Simulation summary

compound; space group; theory; plasma frequency [eV]; rms Fermi velocity [×10⁵ m/s]; resistivity times mean free path [×10⁻¹⁶ Ω m²]; lowest plasma frequency [eV]; highest plasma frequency [eV]; resistivity times mean free path along best axis [×10⁻¹⁶ Ω m²]
Sc3CoNi; #59; r2SCAN meta-GGA; 1.40; 2.36; 70.5; 1.00; 1.82; 51.6
Ti4SnC2Bi; #187; r2SCAN meta-GGA; 4.82; 4.94; 11.3; 1.90; 5.75; 8.04
Pd5SnBi; #123; r2SCAN meta-GGA; 4.16; 5.34; 16.2; 4.15; 4.18; 15.9
La6ScZn2; #12; r2SCAN meta-GGA; 2.54; 2.61; 21.4; 2.27; 2.73; 19.5